When substitutional Au on the Al site (Au_Al) in α-Al2O3 (space group R-3c) (spin-1/2 center with charge -1 and roughly C1 symmetry) is calculated with DD-PBE0 on HSE06 geometries, the total spin population on the Al atoms is 0.00 electrons, the total spin population on the Au atoms is 0.59 electrons and the total spin population on the O atoms is 0.41 electrons.
We ran DD-PBE0 on HSE06 geometries on a B–Y defect pair (B_Al–Y_Al) in wurtzite AlN (+1 charge state, S = 1/2, symmetry close to Cs) and found that its total spin population on the Al atoms is 0.01 electrons, its total spin population on the B atoms is 0.00 electrons, its total spin population on the N atoms is 0.99 electrons and its total spin population on the Y atoms is 0.00 electrons.
We ran PBEsol on HSE06 geometries on an Al–Ti defect pair (Al_Hf–Ti_Hf) in ordered Hf0.5Zr0.5O2 (space group Pc) (ferroelectric orthorhombic phase with alternating (001) planes of Hf and Zr, q = 0, S = 1/2, near-C1 symmetry) (remark: a lower, rearranged state exists) and found that its total spin population on the Al atoms is -0.01 electrons, its total spin population on the Hf atoms is 0.00 electrons, its total spin population on the O atoms is 1.02 electrons, its total spin population on the Ti atoms is 0.00 electrons and its total spin population on the Zr atoms is -0.01 electrons.
We ran r²SCAN on HSE06 geometries on an Al–Li defect pair (Al_Zn–Li_Zn) in InGaZnO4 (space group P2/m) (Ga/Zn order: rows, net charge: +1, spin: 1/2, symmetry: ~C1) and found that its total spin population on the Al atoms is 0.00 electrons, its total spin population on the Ga atoms is -0.02 electrons, its total spin population on the In atoms is 0.00 electrons, its total spin population on the Li atoms is -0.01 electrons, its total spin population on the O atoms is 1.01 electrons and its total spin population on the Zn atoms is 0.01 electrons.